Relaxed structures from a DFT study of interstitial Li at the coherent twin boundary on (111) in BAs (F-43m); a rotation twin

They can include metastable forms, forms that only their symmetry keeps from distorting, and reference structures, such as a clean host or a free molecule. Many lattices were held, and may come from another functional. Learned potentials proposed many of the starting structures, and made any amorphous part.

A periodic cell with the fault and a point defect at one site (144 As, 144 B and 1 Li atoms, charge +1), relaxed in r2SCAN:
289
Lattice="10.1538 -5.8623 0 0 11.7246 0 0 0 33.2042" pbc="T T T"
As 5.077 -2.932 2.04
As 8.461 -2.931 2.039
As 0 0 2.04
As 3.385 -0.001 2.039
As 6.769 0 2.039
As 1.692 2.931 2.039
As 5.077 2.931 2.039
As 8.462 2.931 2.039
As -0.001 5.863 2.04
As 3.385 5.863 2.039
As 6.77 5.863 2.039
As 1.692 8.793 2.039
B 6.769 -3.908 2.732
B 1.692 -0.978 2.729
B 5.077 -0.978 2.729
B 8.461 -0.977 2.731
B -0.001 1.954 2.729
B 3.385 1.954 2.728
B 6.77 1.954 2.729
B 1.692 4.886 2.729
B 5.078 4.886 2.729
B 8.462 4.885 2.731
B 0 7.816 2.732
B 3.385 7.816 2.731
As 6.769 -3.908 4.804
As 10.149 -3.907 4.8
As 5.078 -0.981 4.8
As 8.46 -0.976 4.802
As 3.385 1.954 4.8
As 6.774 1.956 4.8
As 1.689 4.889 4.8
As 5.081 4.889 4.8
As 8.463 4.886 4.802
As 0 7.817 4.804
As 3.385 7.815 4.803
As 1.691 10.743 4.8
B 8.461 -4.885 5.498
B 3.385 -1.955 5.492
B 6.771 -1.955 5.497
B 1.691 0.977 5.481
B 5.079 0.977 5.481
B 8.463 0.977 5.498
B -0.001 3.909 5.492
B 3.385 3.91 5.48
B 6.771 3.909 5.492
B 1.692 6.841 5.497
B 5.077 6.841 5.497
B -0.001 9.77 5.498
As 1.66 0.959 7.546
As 5.111 0.959 7.546
As 3.385 3.947 7.546
As 8.458 -4.884 7.569
As 6.771 -1.958 7.569
As 10.136 -1.943 7.563
As 8.466 0.979 7.569
As 6.788 3.919 7.563
As 1.69 6.843 7.569
As 5.08 6.843 7.569
As -0.001 9.767 7.569
As 3.385 9.75 7.563
B 5.081 -2.932 8.269
B 8.459 -2.933 8.269
B 3.386 -0.039 8.254
B 6.786 -0.009 8.272
B 8.465 2.929 8.269
B 1.659 2.952 8.254
B 5.112 2.952 8.254
B 0.001 5.867 8.269
B 3.385 5.881 8.272
B 6.769 5.867 8.269
B 10.139 5.854 8.272
B 1.689 8.793 8.269
Li 3.385 1.954 9.087
As 8.451 -2.93 10.364
As 3.385 -0.056 10.4
As 6.774 -0.002 10.364
As 10.149 0.01 10.364
As 8.472 2.932 10.364
As 1.644 2.96 10.4
As 5.126 2.96 10.4
As 3.385 5.868 10.364
As 6.775 5.872 10.364
As 10.15 5.86 10.364
As 1.688 8.785 10.364
As 5.082 8.785 10.364
B 8.464 -4.88 11.066
B 6.765 -1.954 11.066
B 10.117 -1.932 11.078
B 1.685 0.973 11.067
B 5.085 0.973 11.067
B 8.46 0.982 11.066
B 3.385 3.918 11.067
B 6.807 3.93 11.078
B 1.69 6.836 11.066
B 5.08 6.836 11.066
B 3.385 9.728 11.078
B 0.005 9.771 11.066
As 8.461 -4.883 13.135
As 6.769 -1.954 13.135
As 10.147 -1.95 13.145
As 1.692 0.977 13.139
As 5.078 0.977 13.139
As 8.462 0.979 13.135
As 3.385 3.91 13.139
As 6.776 3.913 13.145
As 1.692 6.839 13.135
As 5.078 6.839 13.135
As 0.001 9.77 13.135
As 3.385 9.763 13.145
B 6.769 -3.908 13.824
B 10.152 -3.907 13.824
B 5.077 -0.979 13.824
B 8.456 -0.973 13.828
B 3.385 1.955 13.823
B 6.771 1.956 13.824
B 1.691 4.887 13.824
B 5.079 4.887 13.824
B 8.467 4.889 13.828
B 0 7.817 13.824
B 3.385 7.811 13.828
B 1.692 10.746 13.824
As 6.769 -3.907 15.897
As 1.693 -0.977 15.897
As 5.077 -0.976 15.898
As 8.46 -0.975 15.899
As 0 1.955 15.897
As 3.385 1.955 15.897
As 6.77 1.955 15.897
As 1.692 4.886 15.897
As 5.077 4.886 15.897
As 8.463 4.887 15.899
As 0 7.817 15.897
As 3.385 7.815 15.899
B 5.077 -2.931 16.585
B 8.461 -2.93 16.585
B 0.001 0.001 16.586
B 3.385 0.001 16.585
B 6.768 0.001 16.586
B 1.692 2.932 16.585
B 5.077 2.932 16.585
B 8.462 2.932 16.585
B 0 5.863 16.585
B 3.385 5.862 16.586
B 6.77 5.863 16.585
B 1.692 8.794 16.585
As 5.077 -2.93 18.658
As 8.462 -2.93 18.657
As 0.001 0.001 18.658
As 3.385 0.001 18.658
As 6.769 0.001 18.658
As 1.693 2.932 18.657
As 5.077 2.932 18.658
As 8.462 2.932 18.657
As 0 5.863 18.658
As 3.385 5.863 18.658
As 6.769 5.864 18.657
As 1.692 8.795 18.657
B 8.462 -4.884 19.346
B 3.385 -1.953 19.346
B 6.769 -1.953 19.346
B 1.692 0.978 19.346
B 5.077 0.978 19.346
B 8.462 0.978 19.346
B 0 3.909 19.346
B 3.385 3.909 19.346
B 6.769 3.909 19.346
B 1.692 6.84 19.346
B 5.077 6.84 19.346
B 0 9.771 19.346
As 8.462 -4.885 21.417
As 3.385 -1.953 21.417
As 6.769 -1.953 21.418
As 1.693 0.978 21.418
As 5.077 0.978 21.418
As 8.462 0.978 21.417
As 0 3.909 21.417
As 3.385 3.909 21.418
As 6.769 3.909 21.418
As 1.692 6.84 21.418
As 5.077 6.84 21.418
As 0 9.771 21.417
B 6.769 -3.908 22.106
B 1.692 -0.977 22.106
B 5.077 -0.977 22.106
B 8.461 -0.977 22.106
B 0 1.955 22.106
B 3.385 1.955 22.106
B 6.769 1.955 22.106
B 1.692 4.886 22.106
B 5.077 4.886 22.106
B 8.461 4.886 22.106
B 0 7.817 22.106
B 3.385 7.817 22.106
As 6.769 -3.908 24.176
As 1.692 -0.977 24.176
As 5.077 -0.977 24.176
As 8.462 -0.977 24.176
As 0 1.955 24.176
As 3.385 1.954 24.177
As 6.769 1.954 24.176
As 1.692 4.886 24.176
As 5.077 4.886 24.176
As 8.461 4.886 24.176
As 0 7.817 24.176
As 3.385 7.817 24.176
B 5.077 -2.931 24.866
B 8.461 -2.931 24.866
B 0 0 24.866
B 3.384 0 24.867
B 6.769 0 24.866
B 1.692 2.931 24.867
B 5.077 2.931 24.867
B 8.461 2.931 24.866
B 0 5.863 24.866
B 3.384 5.863 24.866
B 6.769 5.863 24.866
B 1.692 8.794 24.866
As 5.077 -2.931 26.96
As 8.461 -2.931 26.959
As 0 0 26.96
As 3.384 0 26.959
As 6.769 0 26.959
As 1.692 2.931 26.959
As 5.077 2.931 26.96
As 8.461 2.931 26.959
As 0 5.862 26.96
As 3.384 5.862 26.959
As 6.769 5.862 26.959
As 1.692 8.793 26.959
B 6.769 -3.908 27.654
B 1.692 -0.977 27.654
B 5.077 -0.977 27.654
B 8.461 -0.977 27.654
B 0 1.954 27.654
B 3.384 1.954 27.654
B 6.769 1.954 27.654
B 1.692 4.885 27.654
B 5.077 4.885 27.654
B 8.461 4.885 27.654
B 0 7.816 27.654
B 3.384 7.817 27.654
As 6.769 -3.908 29.722
As 1.692 -0.977 29.722
As 5.077 -0.977 29.722
As 8.461 -0.977 29.722
As 0 1.954 29.722
As 3.384 1.954 29.722
As 6.769 1.954 29.722
As 1.692 4.885 29.722
As 5.077 4.885 29.722
As 8.461 4.885 29.722
As 0 7.816 29.722
As 3.384 7.816 29.722
B 8.462 -4.885 30.411
B 3.385 -1.954 30.411
B 6.769 -1.954 30.411
B 1.692 0.977 30.411
B 5.077 0.977 30.411
B 8.462 0.977 30.411
B 0 3.908 30.411
B 3.385 3.908 30.411
B 6.769 3.908 30.411
B 1.692 6.839 30.411
B 5.077 6.839 30.411
B 0 9.771 30.411
As 8.461 -4.885 32.482
As 3.384 -1.954 32.482
As 6.769 -1.954 32.482
As 1.692 0.977 32.482
As 5.077 0.977 32.482
As 8.461 0.977 32.482
As 0 3.908 32.482
As 3.384 3.908 32.482
As 6.769 3.908 32.482
As 1.692 6.839 32.482
As 5.077 6.839 32.482
As 0 9.77 32.482
B 5.077 -2.931 33.172
B 8.461 -2.931 33.172
B 0 0 33.172
B 3.385 0 33.172
B 6.769 0 33.172
B 1.692 2.931 33.172
B 5.077 2.931 33.172
B 8.462 2.931 33.172
B 0 5.862 33.172
B 3.385 5.862 33.172
B 6.769 5.862 33.172
B 1.692 8.793 33.172

A periodic cell with the fault and a point defect at one site (144 As, 144 B and 1 Li atoms, charge +1), relaxed in r2SCAN:
289
Lattice="10.1538 -5.8623 0 0 11.7246 0 0 0 33.2042" pbc="T T T"
B 10.152 -5.861 0.026
As 5.077 -2.93 2.06
As 8.46 -2.925 2.065
As 0 0.001 2.082
As 3.389 0 2.065
As 6.769 0.001 2.06
As 1.694 2.937 2.065
As 5.077 2.932 2.06
As 8.459 2.929 2.065
As 0 5.864 2.06
As 3.385 5.863 2.06
As 6.765 5.862 2.065
As 1.696 8.791 2.065
B 6.769 -3.906 2.75
B 3.386 1.956 2.75
B 0.001 7.816 2.75
B 1.698 -0.979 2.751
B 5.08 -0.978 2.751
B 8.462 -0.972 2.752
B 0 1.961 2.752
B 6.767 1.954 2.752
B 1.693 4.89 2.752
B 5.074 4.885 2.752
B 8.457 4.883 2.752
B 3.388 7.816 2.752
As 6.77 -3.907 4.822
As 1.694 -0.977 4.824
As 5.079 -0.977 4.823
As 8.462 -0.975 4.823
As 0.001 1.956 4.825
As 3.386 1.955 4.822
As 6.769 1.954 4.823
As 1.693 4.887 4.823
As 5.077 4.886 4.823
As 8.461 4.885 4.825
As 0.001 7.817 4.822
As 3.386 7.817 4.823
B 8.462 -4.884 5.51
B 3.387 -1.954 5.511
B 6.771 -1.953 5.511
B 1.694 0.978 5.51
B 5.078 0.977 5.511
B 8.462 0.978 5.511
B 0.001 3.911 5.511
B 3.385 3.909 5.511
B 6.769 3.908 5.511
B 1.694 6.841 5.511
B 5.078 6.84 5.511
B 0.001 9.771 5.51
As 8.463 -4.885 7.581
As 3.386 -1.954 7.582
As 6.771 -1.954 7.581
As 1.694 0.978 7.581
As 5.078 0.977 7.582
As 8.463 0.978 7.581
As 0.001 3.909 7.582
As 3.386 3.909 7.581
As 6.77 3.909 7.582
As 1.694 6.84 7.581
As 5.078 6.84 7.581
As 0.001 9.771 7.581
B 5.079 -2.931 8.271
B 8.463 -2.931 8.271
B 0.001 0.001 8.27
B 3.386 0 8.271
B 6.771 0.001 8.271
B 1.694 2.932 8.271
B 5.078 2.932 8.271
B 8.463 2.932 8.271
B 0.002 5.863 8.271
B 3.386 5.863 8.271
B 6.771 5.863 8.271
B 1.694 8.794 8.271
As 5.079 -2.931 10.364
As 8.463 -2.931 10.364
As 0.002 0 10.364
As 3.387 0 10.364
As 6.771 0 10.364
As 1.694 2.931 10.364
As 5.079 2.931 10.364
As 8.463 2.932 10.364
As 0.002 5.863 10.364
As 3.386 5.863 10.364
As 6.771 5.863 10.364
As 1.694 8.794 10.364
B 8.463 -4.885 11.057
B 3.386 -1.954 11.057
B 6.771 -1.954 11.057
B 1.694 0.977 11.057
B 5.079 0.977 11.057
B 8.463 0.977 11.057
B 0.002 3.908 11.057
B 3.386 3.908 11.057
B 6.771 3.908 11.057
B 1.694 6.84 11.057
B 5.079 6.84 11.057
B 0.002 9.771 11.057
As 8.464 -4.885 13.125
As 3.387 -1.954 13.126
As 6.772 -1.954 13.126
As 1.695 0.977 13.125
As 5.079 0.977 13.126
As 8.464 0.977 13.126
As 0.002 3.908 13.126
As 3.387 3.908 13.126
As 6.771 3.908 13.126
As 1.695 6.839 13.126
As 5.079 6.839 13.126
As 0.002 9.77 13.125
B 6.771 -3.908 13.814
B 1.694 -0.977 13.814
B 5.079 -0.977 13.814
B 8.464 -0.977 13.814
B 0.002 1.954 13.814
B 3.387 1.954 13.814
B 6.771 1.954 13.814
B 1.694 4.885 13.814
B 5.079 4.885 13.814
B 8.464 4.885 13.814
B 0.002 7.816 13.814
B 3.387 7.816 13.814
As 6.771 -3.908 15.885
As 1.694 -0.977 15.885
As 5.079 -0.977 15.885
As 8.463 -0.977 15.885
As 0.002 1.954 15.885
As 3.386 1.954 15.885
As 6.771 1.954 15.885
As 1.694 4.885 15.885
As 5.079 4.885 15.885
As 8.463 4.885 15.885
As 0.002 7.817 15.885
As 3.386 7.816 15.885
B 5.079 -2.931 16.574
B 8.463 -2.931 16.575
B 0.002 0 16.574
B 3.386 0 16.575
B 6.771 0 16.575
B 1.694 2.931 16.575
B 5.078 2.931 16.575
B 8.463 2.931 16.575
B 0.002 5.862 16.574
B 3.386 5.862 16.575
B 6.771 5.862 16.575
B 1.694 8.793 16.575
As 5.079 -2.931 18.646
As 8.463 -2.931 18.646
As 0.002 0 18.646
As 3.386 0 18.646
As 6.771 0 18.646
As 1.694 2.931 18.646
As 5.078 2.931 18.646
As 8.463 2.931 18.646
As 0.002 5.862 18.646
As 3.386 5.862 18.646
As 6.771 5.862 18.646
As 1.694 8.794 18.646
B 8.463 -4.886 19.336
B 3.386 -1.954 19.336
B 6.771 -1.954 19.335
B 1.694 0.977 19.336
B 5.078 0.977 19.335
B 8.463 0.977 19.335
B 0.001 3.908 19.336
B 3.386 3.908 19.335
B 6.771 3.908 19.336
B 1.694 6.839 19.335
B 5.078 6.839 19.336
B 0.001 9.77 19.336
As 8.462 -4.885 21.407
As 3.386 -1.954 21.407
As 6.77 -1.954 21.406
As 1.693 0.977 21.407
As 5.078 0.977 21.407
As 8.462 0.977 21.407
As 0.001 3.909 21.407
As 3.385 3.908 21.407
As 6.77 3.908 21.407
As 1.693 6.839 21.406
As 5.078 6.839 21.407
As 0.001 9.771 21.407
B 6.77 -3.908 22.096
B 1.693 -0.977 22.097
B 5.078 -0.977 22.097
B 8.462 -0.977 22.096
B 0.001 1.954 22.096
B 3.386 1.954 22.096
B 6.77 1.954 22.097
B 1.693 4.886 22.097
B 5.077 4.885 22.097
B 8.462 4.885 22.097
B 0.001 7.816 22.096
B 3.385 7.816 22.097
As 6.769 -3.907 24.166
As 1.694 -0.977 24.167
As 5.078 -0.977 24.166
As 8.462 -0.976 24.166
As 0 1.956 24.167
As 3.386 1.955 24.166
As 6.769 1.954 24.167
As 1.693 4.887 24.166
As 5.076 4.886 24.167
As 8.461 4.885 24.167
As 0 7.816 24.166
As 3.385 7.816 24.166
B 5.077 -2.93 24.859
B 8.46 -2.93 24.856
B 0 0.001 24.856
B 3.386 0.001 24.857
B 6.769 0 24.86
B 1.694 2.933 24.857
B 5.077 2.932 24.859
B 8.461 2.93 24.856
B 0 5.862 24.859
B 3.385 5.863 24.86
B 6.768 5.863 24.856
B 1.693 8.793 24.857
As 8.456 -2.926 26.948
As -0.001 0.001 26.95
As 3.389 0.003 26.949
As 1.696 2.936 26.948
As 8.459 2.926 26.948
As 6.762 5.865 26.948
As 1.693 8.789 26.949
As 5.074 -2.929 26.952
As 6.768 0.001 26.954
As 5.078 2.933 26.952
As -0.001 5.861 26.952
As 3.384 5.863 26.954
B 6.767 -3.906 27.647
B 1.695 -0.978 27.633
B -0.001 1.959 27.631
B 3.385 1.956 27.648
B 8.457 4.884 27.631
B -0.001 7.816 27.648
B 5.078 -0.977 27.653
B 8.461 -0.974 27.653
B 6.767 1.954 27.653
B 1.692 4.888 27.653
B 5.075 4.886 27.653
B 3.385 7.817 27.653
As 6.746 -3.894 29.715
As 10.151 -3.859 29.69
As 1.729 -0.998 29.692
As 5.081 -0.975 29.723
As 8.457 -0.971 29.723
As 6.765 1.95 29.722
As 10.152 1.933 29.716
As 3.402 1.967 29.716
As 1.694 4.891 29.722
As 5.069 4.888 29.723
As 8.418 4.863 29.69
As 3.385 7.813 29.723
B 8.419 -4.86 30.403
B 3.401 -1.963 30.424
B 6.769 -1.947 30.422
B 10.152 -1.93 30.424
B 1.726 1 30.404
B 5.078 0.975 30.422
B 8.455 0.978 30.422
B 3.381 3.914 30.422
B 6.748 3.899 30.424
B 10.152 3.868 30.404
B 1.695 6.84 30.422
B 5.072 6.837 30.422
Li 10.137 5.868 31.106
As 8.418 -4.86 32.527
As 3.387 -1.955 32.496
As 6.764 -1.947 32.495
As 1.73 1.001 32.525
As 5.082 0.98 32.495
As 8.458 0.972 32.495
As -0.001 3.914 32.496
As 3.388 3.914 32.495
As 6.765 3.907 32.496
As 10.153 3.864 32.526
As 1.694 6.834 32.495
As 5.069 6.842 32.495
B 5.078 -2.931 33.191
B 8.458 -2.909 33.197
B 3.402 -0.006 33.197
B 6.768 0.002 33.191
B 5.075 2.932 33.191
B 8.445 2.92 33.197
B 1.694 2.952 33.197
B -0.001 5.866 33.191
B 3.384 5.864 33.191
B 6.749 5.856 33.197
B 1.708 8.783 33.197
